DFT (r2SCAN) predicts that a randomly substituted solid solution of Y6W0.5Te0.5O12 (R-3, No. 148) has a ΔH_f of -3.51 eV atom⁻¹.

DFT (r2SCAN) gives substitutional S on the C site complexed with substitutional O on the C site in 4H-SiC a complex binding energy ((O_C-S_C)[+2] formed from O_C[0] + S_C[+2], > 0 is attractive) of 1.14 eV, a complex binding energy ((O_C-S_C)[+1] formed from O_C[0] + S_C[+1], > 0 is attractive) of 0.98 eV and a complex binding energy ((O_C-S_C)[0] formed from O_C[0] + S_C[0], > 0 is attractive) of 0.86 eV.

r2SCAN+rVV10 predicts that Ge3TeSe2 (Cmc21) has an exfoliation energy of 12.1 meV Å⁻², a per-atom exfoliation energy of 67 meV/atom and an exfoliation energy for a more favorable stacking order of 23.0 meV Å⁻².

r2SCAN+rVV10 gives C12H10CoN6O6 (P2_1/c, No. 14) an exfoliation energy of 19.5 meV Å⁻², a per-atom exfoliation energy of 40 meV/atom, a rigid-layer exfoliation energy of 27.5 meV Å⁻² and an ionization potential (IP) of the isolated layer of 5.00 eV.